Simulation summary

TaWGe₂Si₂ (P4/mmm, No. 123), Ge(W)⁰ center, 24-site supercell by r2SCAN meta-GGA => mean outward shift of the defect site's first shell of neighbours 0.082 Å, largest shift of a host atom 0.091 Å
MnPdS2 (R-3m), (11-20) surface, 9.3 Å film by r2SCAN meta-GGA => surface energy 0.5 J/m2
Mg2Zn2S3Te (Cm), (010) surface, 10.0 Å film by PET-MAD-S 1.6 (machine-learned potential) => surface energy 0.4 J/m2
La3Ag2Zn (P4/mmm) by PET-OMAD-S (machine-learned potential) (remark: doubtful: it relaxed to a cell whose proportions differ from the given one's by over 8%) => shear modulus (Hill average) 11.91 GPa, Young's modulus (Hill average) 33.16 GPa, elastic constant C11 64.34 GPa, elastic constant C12 56.49 GPa, elastic constant C13 47.11 GPa, elastic constant C33 49.44 GPa
KTlCdSnTe₄ (I222, No. 23), (001)-oriented surface, 12.7 Å thick film by HSE06 hybrid DFT => surface energy 0.1 J/m2
TaPd₆Cu₅, film with its surfaces parallel to the (010) planes, thickness ≈ 12 Å, indexed as {110} in the underlying tetragonal cell by HSE06 hybrid DFT => density of states within about 0.2 eV of the Fermi level 0.243 states/eV per atom
AsSeCl (P3m1, No. 156) by HSE06+D3(BJ) => hole mass (harmonic mean over directions) 0.828 m_e, shear modulus (Hill average) 21.38 GPa, Young's modulus (Hill average) 53.21 GPa, elastic constant C11 98.63 GPa, elastic constant C12 26.53 GPa, elastic constant C13 14.12 GPa
B2NP (Pmc21) by HSE06 hybrid DFT => calculated widest gap near the Fermi level 1.834 eV, calculated gap between filled and empty levels 1.834 eV
CuMnFe4O8 (F-43m) by N12 => density of states within about 0.4 eV of the Fermi level 0.877 states/eV per atom, spin polarisation near the Fermi level -66.45 %, largest spin moment on one atom 4.002 μB
Ca4N2ClI (R-3m), (11-20) surface, 5.5 Å film by SOGGA => calculated band gap 0.7 eV
HfNb₂WSi₂ (Fmm2, No. 42) by r2SCAN meta-GGA => volume 16 Å³/atom
Ti₂RhNiSb₂ (R3m, No. 160), (11-20)-oriented surface, 4.2 Å thick film by PBEsol+SOC => electron affinity 4.2 eV
NaBH₃ (P-1, No. 2), (110)-oriented surface, 11.2 Å thick film by HISS => calculated band gap 5.6 eV
ScZrCoZn (F-43m, No. 216), Hf(Sc) center, sublattice concentration 1/8 by DFT (PBEsol) => density of states within about 0.4 eV of the Fermi level 0.827 states/eV per atom, spin polarisation near the Fermi level 0.97 %, net spin moment of the cell 0.356 μB, largest spin moment on one atom 0.500 μB
ordered W₀.₅Mo₀.₅Ge₂ (P4/mmm, No. 123), (110)-oriented surface, 4.7 Å thick film by HSE06 hybrid DFT => work function 4.7 eV
monoclinic rhodium iridium telluride (RhIr2Te6) (C2/m), Bi dopant on an Ir site, 1 in 12 by r2SCAN+SOC => density of states within about 0.4 eV of the Fermi level 0.325 states/eV per atom
CoNi₂Sn₄ (C2/m, No. 12), (110)-oriented surface, 11.3 Å thick film by HSE06 hybrid DFT => density of states within about 0.2 eV of the Fermi level 0.394 states/eV per atom
ordered Ga₁.₅Al₀.₅NP (R3m, No. 160), (11-20)-oriented surface, 7.0 Å thick film by r2SCAN+SOC => ionization energy 5.5 eV
ordered CdS₀.₈₇₅Se₀.₁₂₅ (R3m, No. 160), Cdᵢ⁰ center, 48-site supercell by MS0 => calculated widest gap near the Fermi level 0.757 eV, calculated gap between filled and empty levels 0.238 eV
NiGa5 (I4/mcm), Pt substituting for Ni, 1 in 4 by HSE06 hybrid DFT => substitution energy -1.1 eV
NbVNi₆ (Pmm2, No. 25) by r2SCAN meta-GGA => volume 11 Å³/atom
TiCo₅Al₄ (P4/mmm, No. 123), Al(Ti)⁰ center, 40-site supercell by r2SCAN meta-GGA (remark: doubtful: the cells may be in different spin or electronic states, so their differences needn't come from the stated change) => density of states within about 0.4 eV of the Fermi level 0.360 states/eV per atom, net spin moment of the cell 3.886 μB, largest spin moment on one atom 0.568 μB
Mn₄CuO₈ (C2/m, No. 12), (100)-oriented surface, 3.8 Å thick film by DFT (PBEsol) => mean distance to the nearest neighbour 1.788 Å, distance between the film's outermost nuclei 2.476 Å, shortest distance between two atoms 1.767 Å
NbVMo₃ (Cmcm, No. 63), (001)-oriented surface, 4.4 Å thick film by HSE06 hybrid DFT (remark: doubtful: it includes the strain energy of another functional's geometry) => surface energy 3.0 J/m2
SrAuZn₂Ge (Fmm2, No. 42) by HSE06 hybrid DFT => volume 21 Å³/atom
La4Rh (I41/amd) by N12 => density of states within about 0.4 eV of the Fermi level 1.515 states/eV per atom
Al₃B₂As₅ (I-4m2, No. 119), (100)-oriented surface, 3.7 Å thick film by HSE06 hybrid DFT => calculated band gap 2.1 eV
PtSe₂ (platinum diselenide) (R-3m, No. 166), atomically thin sheet, N = 3 layers by HSE06+D3 => ionization energy 5.6 eV
Pt₂ZnGa₂ (P-3m1, No. 164), Ag(Zn) center, sublattice concentration 1/6 by r2SCAN+SOC => substitution energy 1.1 eV
Cs₂AsPS₆ (Imm2, No. 44) by r2SCAN meta-GGA => mean electron mass 1.03 m_e
BaRuP (P4/nmm) by DFT (PBEsol) => energy of formation -0.9 eV/atom
ordered AuAl₀.₅Ga₀.₅GeSe₄ (C2, No. 5) by HSE06 hybrid DFT => mean electron mass 0.16 m_e